{"compound": "gaseous Ru(CO)3(NCMe)⁻", "system": "doublet, rearranged, anion of: (acetonitrile)tricarbonylruthenium", "method": "ωB97X-D3(BJ)", "d_min(Ru–C) [Å]": 1.849, "Ru–N distance [Å]": 2.260}